{"formula": "AsLiOSr2", "sg": "P4/mmm, no. 123", "xc": "HSE12s", "volume [Å³/atom]": 21.0}
{"formula": "N4Sc2SnZn", "sg": "I-4, no. 82", "xc": "PET-MAD-S 1.6 (machine-learned potential)", "volume [Å³/atom]": 14.0}
{"formula": "Al2F6MoNa", "sg": "Fm-3m, no. 225", "xc": "SevenNet-0 (machine-learned potential)", "volume [Å³/atom]": 16.1}
{"formula": "AgAuSn8", "sg": "C222, no. 21", "case": "-2% equibiaxial strain in (100)", "xc": "BEEF-vdW", "remark": "doubtful: it relaxed to a cell whose proportions differ from the given one's by over 8%", "volume [Å³/atom]": 27.1}
{"formula": "La3Cu2", "sg": "Fmmm", "xc": "MACE-MPA-0 (machine-learned potential)", "volume [Å³/atom]": 26.8}
{"formula": "BaGeSe4Sr", "sg": "Pm, no. 6", "xc": "PET-OMAD-S (machine-learned potential)", "volume [Å³/atom]": 29.0}
{"formula": "KCdCl2Br", "sg": "P4/mmm", "xc": "DFT-r2SCAN", "volume [Å³/atom]": 29.6}
{"formula": "Fe2Sb2Sr", "sg": "P-3m1, no. 164", "xc": "DFT (LDA)", "volume [Å³/atom]": 22.1}